compound	space group	system	theory	remark	formation enthalpy [eV per atom]	lab value
GeF2 (germanium difluoride)	No. 225	-	LDA	doubtful: it includes the strain energy of another functional's geometry	-2.08	GeF2 (P212121): formation enthalpy -157.35 kcal/mol (298 K)
SbP (antimony phosphide)	-	sheet	PBEsol	-	0.18	-